- Cs$_{2}$CO$_{3}$ (P2$_{1}$/c): DFT-r2SCAN formation energy -1.88 eV/atom [experimental value: formation enthalpy = -1127 kJ/mol]
- MgB$_{4}$O$_{7}$ (R$\bar{3}$): r²SCAN+rVV10 magnetic moment 0.00 μB/atom
- NbOCl3·H2O (P1): DFT-r2SCAN magnetic moment 0.00 μB/atom
- KAgO2 (Cmcm): DFT-HSE06 theoretical band gap 2.64 eV
- Rb$_{4}$Na$_{2}$(O$_{2}$)$_{3}$ (Immm): DFT-r2SCAN density 3.37 g/cm³, energy above competing phases 68 meV/atom, cohesive energy 2.93 eV/atom
- K$_{2}$MnSbCl (P4/nmm): r²SCAN+rVV10 formation energy -1.22 eV/atom
- cryolite-type Na$_{3}$ScF$_{6}$: r²SCAN+rVV10 (remark: without LO-TO splitting) highest zone-center phonon 523 cm-1
- Mn$_{2}$PdH (I$\bar{4}$m2): DFT-r2SCAN formation energy -0.21 eV/atom